PBEsol ΔSCF on r²SCAN+rVV10 geometries gives a surface O atom (bonded to 2 Si, and to Hf of the adsorbate; 0.7 Å below the adsorbate-free surface's top heavy atom) beside intact adsorbed Hf(NEtMe)4 on a-SiO2 functionalized with OH at 4.1 groups/nm² (coverage = 0.69/nm2) (remark: its lab check passed, but had no case like this; one small patch, and a learned potential made the glass; the surface is metastable, as it has a lower form; at best metastable, as a reacted form is lower) an O 1s binding energy (referenced to the vacuum level of the adsorbate-free surface, calibrated to one measured line) of 537.37 eV and a ΔBE(O 1s) vs. the substrate peak of -0.80 eV.
r²SCAN ΔSCF on r²SCAN+rVV10 geometries gives a surface O atom (bonded to 3 Al; 2.8 Å below the surface's top heavy atom; one of 14 alike) of chlorinated α-Al2O3(0001), with 5.1 terminal Cl and 5.1 bridging OH per nm² (remark: its lab check passed, but had no case like this) an O 1s core ionization energy (vacuum-level reference, calibrated using one measured peak) of 537.76 eV, a ΔBE(O 1s) vs. the substrate peak of -0.36 eV, an O 1s initial-state shift vs. the substrate line of -0.57 eV and a final-state contribution to the O 1s core-level shift relative to the substrate peak of 0.21 eV.
HSE06 ΔSCF on r²SCAN+rVV10 geometries gives a surface O atom (bonded to Hf, and to Si of the adsorbate; accepting an H bond from O; level with the adsorbate-free surface's top heavy atom) beside the adsorbed product of the step O-H* + SiCl4 → O-SiCl3* + HCl on HfO2(-111) (monoclinic, hydroxylated, 2.3 terminal OH nm⁻² + 2.3 bridging OH nm⁻²) (coverage = 0.76/nm2) (remark: its lab check passed, but had no case like this; the product may have lower forms) an O 1s binding energy (referenced to the vacuum level of the adsorbate-free surface, calibrated to one measured line) of 535.33 eV and a ΔBE(O 1s) vs. the substrate peak of 0.14 eV.
PBEsol ΔSCF on r²SCAN+rVV10 geometries gives a surface O atom (bonded to H and Zr, and to Si of the adsorbate; donating an H bond to I; 0.7 Å above the adsorbate-free surface's top heavy atom) beside reacted SiH2I2 (split into SiH2 (on O and Zr), I (on Zr) and I (with no bond to the surface)) on hydroxylated monoclinic ZrO2(-111), with 4.5 bridging OH per nm² (coverage 0.75 per nm²) (remark: its lab check passed, but had no case like this; other products may be lower) an O 1s binding energy (referenced to the vacuum level of the adsorbate-free surface, calibrated to one measured line) of 536.99 eV and a ΔBE(O 1s) vs. the substrate peak of 2.16 eV.
r²SCAN ΔSCF on r²SCAN+rVV10 geometries gives an O atom (in a molecule with no bond to the surface; bonded to C; accepting an H bond from N) of intact adsorbed HCOOH on amorphous Si3N4 with 4.3 NH2 and 4.3 NH per nm² (coverage 0.86 per nm²) (remark: its lab check passed, but had no case like this; one small patch, and a learned potential made the glass; the surface is metastable, as it has a lower form; less sure, as electrons probably drifted into a level that the hole pulls down) an O 1s binding energy (referenced to the vacuum level of the adsorbate-free surface, calibrated to one measured line) of 536.14 eV.